DFT results

Within DD-PBE0 on HSE06 geometries, Ag on Zn's site in wurtzite ZnO (P63mc) (charge +1, spin 1, about Cs symmetry, nucleus: Zn with 4 O at 1.95 to 1.99 Å, 3.17 Å from the atom with the most spin, mean of 2 alike) (remark: the isotropic part lacks core polarization) is found to have an isotropic part of the zinc-67 hyperfine coupling of -4.23 MHz and an axial component (A∥ − A$_{iso}$)/2 of the ⁶⁷Zn hyperfine tensor of -0.60 MHz.